Computed values

Task: estimate the rev-vdW-DF2 with HSE06 band edges result for a Ta_Ga center in GaAl3P4 (P-43m) (ordered alloy, chemical potentials referenced to the elemental phases) (remark: not checked against measurements).
Answer: defect formation energy with EF halfway between the VBM and CBM 2.31 eV and lowest-formation-energy charge state at midgap 1 e

Q: What does r2SCAN+rVV10 with HSE06 band edges give for interstitial Au in BiSbTe3 (P2/m) (an ordered alloy, with the pure elements as reservoirs) (remark: an unsure finite-size correction; a lower state may be missing; not checked against measurements)?
A: The defect formation energy with EF halfway between the VBM and CBM is 0.82 eV and the lowest-formation-energy charge state at midgap is 1 e.

Q: What does rev-vdW-DF2 with HSE06 band edges give for Bi on Al's site in Al8SbAs7 (F-43m) (an ordered alloy, on the 16e site with 4 As neighbours at a mean 2.48 Å, with the pure elements as reservoirs) (remark: not checked against measurements)?
A: The defect formation energy with EF halfway between the VBM and CBM is 2.30 eV and the lowest-formation-energy charge state at midgap is 0.00 e.

Q: What does rev-vdW-DF2 with HSE06 band edges give for a Sb_Pb center in rock-salt PbSe (Fm-3m) (Δμi = 0 for all elements, relative to the elemental phases) (remark: not checked against measurements)?
A: The defect formation energy with EF halfway between the VBM and CBM is 0.89 eV and the lowest-formation-energy charge state at midgap is 1 e.